Simulation summary

With PBEsol, we obtain for ordered Hf0.5Ti0.5NbO4 in Cmm2 an a of 6.731 Å, a unit-cell parameter b of 6.737 Å, a c-axis lattice parameter of 6.126 Å, a theoretical density of 6.458 g/cm^3, a mean nearest-neighbour distance of 2.013 Å and a shortest center-to-vertex distance in the Hf coordination polyhedron of 2.069 Å.